DFT results

Q: What does DFT-PBEsol give for Nb3V5 [Cmmm]?
A: The DOS near EF (about ±0.2 eV) is 1.368 states/eV per atom.

Q: What does rev-vdW-DF2 give for Ir2 V1 Zn1 [P4/mmm]?
A: The DOS near EF (about ±0.2 eV) is 0.770 states/eV per atom and the average electron speed at the Fermi level is 4.877 10⁵ m/s.

Task: estimate the r²SCAN+rVV10 result for the (11-20) surface plane of Ag3 Al1 [R-3m] (7.2 Å thick film).
Answer: DOS near EF (about ±0.2 eV) 0.254 states/eV per atom

Task: estimate the AM05 result for the (010) surface plane of La1 Pd2 Rh1 Sn3 Y2 [Amm2] (12.9 Å thick film).
Answer: DOS near EF (about ±0.2 eV) 0.526 states/eV per atom

Q: What does DFT-r2SCAN give for the (100) surface plane of Co1 Nb1 P1 [Pnma] (12.1 Å thick film)?
A: The DOS near EF (about ±0.2 eV) is 0.828 states/eV per atom.

Task: estimate the HSE12s+SOC result for the (010) surface plane of Mo4 Nb1 W1 [Cmm2] (6.7 Å thick film).
Answer: DOS near EF (about ±0.2 eV) 0.680 states/eV per atom

Q: What does EV93 give for Au1 Bi2 Sb1 [R-3m]?
A: The DOS near EF (about ±0.2 eV) is 0.472 states/eV per atom and the average electron speed at the Fermi level is 11.74 10⁵ m/s.

Task: estimate the DFT-HSE06 result for La8 Zn1 [I4/mmm].
Answer: DOS near EF (about ±0.2 eV) 1.156 states/eV per atom

Task: estimate the DFT-PBEsol result for the (101) surface plane of Hf1 In3 Sc2 [P4/mmm] (9.2 Å thick film).
Answer: DOS near EF (about ±0.2 eV) 1.010 states/eV per atom

Task: estimate the DFT-r2SCAN result for the (100) surface of Mg2Ru2Sn [P4/mbm] (13.2 Å film).
Answer: DOS near EF (about ±0.2 eV) 0.850 states/eV per atom

Task: estimate the DFT-PBEsol result for a (001)-oriented film of In1 Te4 Y5 (ca. 9 Å thick, in the ordered crystal's own setting).
Answer: DOS near EF (about ±0.2 eV) 0.436 states/eV per atom

Q: What does LDA (VWN) give for the (010) surface plane of Al4 Mo1 Ru1 [Cmmm] (12.7 Å thick film)?
A: The DOS near EF (about ±0.2 eV) is 0.617 states/eV per atom.

Q: What does sX-LDA give for the (010) surface plane of Ag1 Au1 Sn2 [P2_1/m] (6.5 Å thick film) (remark: doubtful)?
A: The DOS near EF (about ±0.2 eV) is 0.322 states/eV per atom.

Q: What does DFT-HSE06 give for the (110) surface of Nb4RhPt3 [P4/mmm] (3.9 Å film)?
A: The DOS near EF (about ±0.2 eV) is 0.811 states/eV per atom.

Task: estimate the DFT-r2SCAN result for the (010) surface plane of Ge1 Si2 Ti2 V1 [Cmmm] (10.7 Å thick film).
Answer: DOS near EF (about ±0.2 eV) 0.563 states/eV per atom

Q: What does PBEsol+SOC give for the (110) surface of NbMnCoGa [F-43m] (4.2 Å film)?
A: The DOS near EF (about ±0.2 eV) is 1.094 states/eV per atom, the max. atomic spin moment ms is 2.071 μB and the maximum magnitude of the site-projected orbital moment is 0.022 μB.

Task: estimate the DFT-r2SCAN result for Ag1 Au1 Na2 Te2 [P-6m2].
Answer: DOS near EF (about ±0.2 eV) 0.025 states/eV per atom

Q: What does DFT-HSE06 give for the (100) surface plane of Cu2 La4 O1 [I4/mmm] (7.4 Å thick film)?
A: The DOS near EF (about ±0.2 eV) is 0.834 states/eV per atom.

Task: estimate the N12 result for the (11-20) surface of Co3Pd2Ni3 [R3m] (6.4 Å film).
Answer: DOS near EF (about ±0.2 eV) 1.361 states/eV per atom, electron spin polarization in an energy window around EF -72.69 % and max. atomic spin moment ms 1.820 μB

Q: What does r²SCAN+rVV10 give for the (110) surface plane of Fe8 Ga1 [I4/mmm] (17.9 Å thick film)?
A: The DOS near EF (about ±0.2 eV) is 0.609 states/eV per atom, the electron spin polarization in an energy window around EF is -50.93 % and the max. atomic spin moment ms is 2.990 μB.

Q: What does r²SCAN+SOC give for Au2 Ge2 Sr1 [P4/nmm]?
A: The DOS near EF (about ±0.2 eV) is 0.377 states/eV per atom.

Q: What does DFT-r2SCAN give for the (110) surface of Ti2Ga3 [P4/m] (4.4 Å film)?
A: The DOS near EF (about ±0.2 eV) is 1.111 states/eV per atom.

Q: What does BEEF-vdW give for the (10-10) surface plane of Ga3 Ni1 Rh2 Zr3 [P-62m] (6.2 Å thick film)?
A: The DOS near EF (about ±0.2 eV) is 0.945 states/eV per atom.

Task: estimate the DFT (LDA) result for In1 N1 Ti2 [P6_3/mmc].
Answer: DOS near EF (about ±0.2 eV) 0.558 states/eV per atom

Task: estimate the DFT-r2SCAN result for the (001) surface of Pt4AuSn [P21/m] (20.8 Å film).
Answer: DOS near EF (about ±0.2 eV) 0.667 states/eV per atom

Task: estimate the DFT-PBEsol result for the (11-20) surface plane of Au1 Bi1 In1 [P6_3mc] (4.5 Å thick film).
Answer: DOS near EF (about ±0.2 eV) 0.720 states/eV per atom

Task: estimate the DFT-HSE06 result for the (10-11) surface of Pt2B [P63/mmc] (9.8 Å film).
Answer: DOS near EF (about ±0.2 eV) 0.246 states/eV per atom

Task: estimate the DFT-HSE06 result for the (010) surface plane of Mo2 Nb1 W4 [Fmm2] (8.9 Å thick film).
Answer: DOS near EF (about ±0.2 eV) 0.585 states/eV per atom

Q: What does vdW-DF-cx give for the (100) surface of Nb2Se [C2/m] (20.8 Å film)?
A: The DOS near EF (about ±0.2 eV) is 0.578 states/eV per atom.

Q: What does r²SCAN+D3(BJ)-ATM give for the (11-20) surface of Zr3N [R-3c] (14.0 Å film)?
A: The DOS near EF (about ±0.2 eV) is 0.766 states/eV per atom.

Q: What does DFT-r2SCAN give for a (100)-oriented film of Ni2 Pd1 Zr2 (roughly 10 angstroms thick, using the ordered phase's crystallographic axes, outermost nickel atoms replaced by iron)?
A: The DOS near EF (about ±0.2 eV) is 0.732 states/eV per atom, the electron spin polarization in an energy window around EF is -15.09 % and the max. atomic spin moment ms is 3.111 μB.

Q: What does DFT-r2SCAN give for the (110) surface plane of Au1 Pd2 Zn1 [Fm-3m] (4.4 Å thick film)?
A: The DOS near EF (about ±0.2 eV) is 0.287 states/eV per atom.